First-principles data

## ordered MnS$_{0.5}$Te$_{0.5}$ (R3m), shear strain of +1.5% between the [0001] and [11$\bar{2}$0] directions
DFT (PBE) results
net spin moment: 2.4 μB per atom

## Mo3 Re1 S4 Se4 (P$\bar{6}$m2), +2% (0001) biaxial strain, out-of-plane dimension fixed
PBE+D3(BJ) results
net spin moment: 0.0 μB per atom

## VS2O6 (P21/c)
PBE+U results
net spin moment: 0.1 μB per atom

## Nb2 O8 Ti1 V1 (Cm), (001)-plane biaxial strain: -1.6%
DFT (PBE) results
net spin moment: 0.2 μB per atom